{"compound": "MgP2", "space_group": "Cmce", "method": "r²SCAN", "remark": "without LO-TO splitting", "highest phonon wavenumber at q = 0 (without LO–TO splitting) [1/cm]": 463}
{"compound": "Pr3UO6Cl3", "space_group": "P63/m, No. 176", "method": "r²SCAN", "remark": "without LO-TO splitting", "highest phonon wavenumber at q = 0 (without LO–TO splitting) [1/cm]": 709}
{"compound": "Sr2ZrO4", "space_group": "Pbam, No. 55", "method": "r²SCAN", "remark": "without LO-TO splitting", "highest phonon wavenumber at q = 0 (without LO–TO splitting) [1/cm]": 631}
{"compound": "Sr3FeN3", "space_group": "Cmcm, No. 63", "method": "r²SCAN", "remark": "without LO-TO splitting", "highest phonon wavenumber at q = 0 (without LO–TO splitting) [1/cm]": 663}
{"compound": "Rb2Pd(NO2)2Cl2", "space_group": "Cmce, No. 64", "method": "r²SCAN", "remark": "has imaginary modes; without LO-TO splitting", "highest phonon wavenumber at q = 0 (without LO–TO splitting) [1/cm]": 1415}
{"compound": "SiP2Se6", "space_group": "R3, No. 146", "method": "r²SCAN+rVV10", "remark": "without LO-TO splitting", "highest phonon wavenumber at q = 0 (without LO–TO splitting) [1/cm]": 496}
{"compound": "CaAg2F12", "space_group": "P-4m2, No. 115", "method": "r²SCAN+rVV10", "remark": "has imaginary modes; without LO-TO splitting", "highest phonon wavenumber at q = 0 (without LO–TO splitting) [1/cm]": 652}
{"compound": "Mg3Ni3PtO8", "space_group": "R-3m, No. 166", "method": "r²SCAN+U", "remark": "without LO-TO splitting", "highest phonon wavenumber at q = 0 (without LO–TO splitting) [1/cm]": 612}
{"compound": "CuIn2AsS2", "space_group": "I-4m2", "method": "r²SCAN", "remark": "without LO-TO splitting", "highest phonon wavenumber at q = 0 (without LO–TO splitting) [1/cm]": 306}
{"compound": "Be3Mn4Si3O12Se", "space_group": "P-43n", "method": "r²SCAN+U", "remark": "without LO-TO splitting", "highest phonon wavenumber at q = 0 (without LO–TO splitting) [1/cm]": 1018}
{"compound": "Ti2B3", "space_group": "Cmcm, No. 63", "method": "r²SCAN", "remark": "without LO-TO splitting", "highest phonon wavenumber at q = 0 (without LO–TO splitting) [1/cm]": 880}
{"compound": "HgBeSe2", "space_group": "Pna21", "method": "r²SCAN", "remark": "without LO-TO splitting", "highest phonon wavenumber at q = 0 (without LO–TO splitting) [1/cm]": 498}
{"compound": "C5H9LuN2O8", "space_group": "C2221, No. 20", "method": "r²SCAN+rVV10", "remark": "without LO-TO splitting", "highest phonon wavenumber at q = 0 (without LO–TO splitting) [1/cm]": 3456}
{"compound": "Ba6Y2Co4O15", "space_group": "P2/c, No. 13", "method": "r²SCAN+U", "remark": "without LO-TO splitting", "highest phonon wavenumber at q = 0 (without LO–TO splitting) [1/cm]": 734}
{"compound": "Cs2Cu2TiSe4", "space_group": "P42/mcm", "method": "r²SCAN+rVV10", "remark": "without LO-TO splitting", "highest phonon wavenumber at q = 0 (without LO–TO splitting) [1/cm]": 348}
{"compound": "Cu2NiSiS4", "space_group": "Fmm2, No. 42", "method": "r²SCAN", "remark": "without LO-TO splitting", "highest phonon wavenumber at q = 0 (without LO–TO splitting) [1/cm]": 491}